First-principles data

crystal & symmetry & case & functional & remark & result \\
\hline
Pr$_{2}$Ag$_{2}$ZnHgGa$_{4}$ & C222 & - & DFT (PBEsol) & - & density 8.720 g/cm³; mean distance to the nearest neighbour 2.653 Å; lattice constant a 6.118 Å; lattice constant b 10.68 Å; lattice constant c 6.080 Å; mean distance from the Pr site to its 16 nearest neighbours 3.356 Å \\
SrBe$_{2}$N$_{2}$ & I4/mcm & - & PET-OMAD-S (machine-learned potential) & - & shear modulus (Hill average) 68.72 GPa; Young's modulus (Hill average) 169.4 GPa; elastic constant C11 269.7 GPa; elastic constant C12 159.7 GPa; elastic constant C13 31.89 GPa; elastic constant C33 114.2 GPa \\
K$_{4}$SiGeAs$_{4}$ & I222 & - & hybrid DFT (HSE06) & - & volume 30.6 Å³/atom \\
Ge2Sn3 & R3m & - & GFN1-xTB (tight binding) & - & lowest optical phonon at the zone centre (negative if imaginary) 20.27 cm⁻¹ \\
HgAs$_{2}$ & Pna2$_{1}$ & - & HISS & - & mean electron effective mass 0.14 m_e \\
Ta$_{2}$PdAuAl$_{2}$ & C2/m & - & DFT (r2SCAN) & - & density of states within about 0.2 eV of the Fermi level 0.548 states/eV per atom \\
ScCu$_{4}$Cd & F-43m & - & DFT (r2SCAN) & - & lattice constant a 6.992 Å; density 7.997 g/cm³; mean distance to the nearest neighbour 2.611 Å; shortest distance from Cu to its first shell of neighbours 2.467 Å; longest distance from Cu to its first shell of neighbours 2.477 Å \\
beta-Nb2C & P-31m & - & DFT (PBEsol) & - & density of states within about 0.4 eV of the Fermi level 0.497 states/eV per atom; highest zone-centre vibration of the computed cell 663.7 cm⁻¹ \\
LaYV$_{2}$O$_{8}$ & I-4m2 & - & DFT (r2SCAN) & - & density 4.441 g/cm³; mean distance to the nearest neighbour 1.827 Å; lattice constant a 7.301 Å; lattice constant c 6.422 Å; mean distance from La to its 8 nearest neighbours 2.476 Å; mean distance from Y to its 8 nearest neighbours 2.406 Å \\
NbRh & P2$_{1}$/m & - & DFT (r2SCAN) & - & phonon-limited resistivity at 300 K 21.9 μΩ cm \\
Cd3Be3S2Se4 & P3m1 & - & DFT (PBEsol) & - & bulk modulus 63 GPa \\
HfZrAu2 & Pmmm & - & SCAN+rVV10 & - & formation energy -0.69 eV/atom \\
Ag$_{2}$CuAsTe$_{4}$ & I-4 & - & mTASK & - & density of states within about 0.2 eV of the Fermi level 0.138 states/eV per atom \\
niobium nitride (NbN) & I4$_{1}$md & +1.2% biaxial strain in the (001) plane & DFT (r2SCAN) & - & energy relative to the unstrained cell 7.434 meV/atom; mean in-plane stress, positive in tension 9.239 GPa \\
ordered Sn$_{0.5}$Si$_{0.5}$ & Cm & - & hybrid DFT (HSE06) & - & calculated band gap 0.90 eV \\
ordered In$_{0.5}$Ga$_{0.5}$S & R3m & -1% uniaxial strain along [0001] & rVV10 & - & energy relative to the unstrained cell 0.292 meV/atom; uniaxial stress, positive in tension -0.386 GPa \\
ordered SnS$_{0.5}$Te$_{0.5}$ & Pmn2$_{1}$ & on the lattice of Ge2STe & rVV10 & - & lowest optical phonon at the zone centre (negative if imaginary) 33.69 cm⁻¹ \\
CuGa$_{2}$AsS$_{2}$ & I-4m2 & - & TM & doubtful: it includes the strain energy of another functional's geometry & formation energy -0.44 eV/atom \\
Fe$_{2}$Pt$_{3}$ & I4/mmm & - & PBEsol+SOC & - & density of states within about 0.2 eV of the Fermi level 0.767 states/eV per atom; largest spin moment on one atom 2.930 μB; largest orbital moment on one atom, in size 0.063 μB \\
YAl & Pm-3m & - & DFT-LDA & - & formation energy -0.46 eV/atom \\
AsPO$_{4}$ & Cmcm & - & HSE06+BSE & - & binding energy of the lowest direct exciton 1.008 eV; energy of the lowest bright exciton 4.608 eV; refractive index at 589 nm with excitons 1.959 \\
SnCaF$_{4}$ & P4/mmm & - & HSE12 & - & calculated band gap 4.88 eV \\
Y4Co2Pt2BC & I4/mmm & - & DFT-LDA & doubtful: it includes the strain energy of another functional's geometry & formation energy -0.57 eV/atom \\
MnPd$_{2}$PtO$_{6}$ & Cmmm & - & DFT (r2SCAN) & - & lowest optical phonon at the zone centre (negative if imaginary) 121.5 cm⁻¹ \\
Ba2GaO4 & I4/mmm & - & SevenNet-0 (machine-learned potential) & - & elastic constant C44 30.47 GPa; Poisson's ratio (Hill average) 0.325; longitudinal speed of sound in a polycrystal 4.785 km/s; transverse speed of sound in a polycrystal 2.439 km/s; elastic Debye temperature 323.5 K \\
KInO2 & P63/mmc & -1% biaxial strain in the (11-20) plane & DFT (PBEsol) & - & calculated smallest direct gap 2.371 eV \\
AlLaAgIn & F-43m & - & hybrid DFT (HSE06) & - & calculated band gap 0.00 eV \\
In$_{3}$Ga$_{4}$Sb$_{7}$ & R3m & - & DFT (PBEsol) & without LO-TO splitting & highest zone-center phonon frequency 208 cm-1 \\
PdAg$_{2}$F$_{6}$ & P-31m & - & DFT (PBEsol) & - & lowest optical phonon at the zone centre (negative if imaginary) 35.68 cm⁻¹ \\
BaSiS$_{3}$ & C2/m & - & DFT (PBEsol) & - & bulk modulus 35 GPa \\
Cu$_{2}$ZnSnSe$_{3}$Te & Cm & -1.2% biaxial strain in the (001) plane & PET-MAD-S 1.6 (machine-learned potential) & - & volume 24.3 Å³/atom \\
ScIn$_{2}$AlN$_{4}$ & Amm2 & at 8 GPa & MVS & - & calculated band gap 2.16 eV \\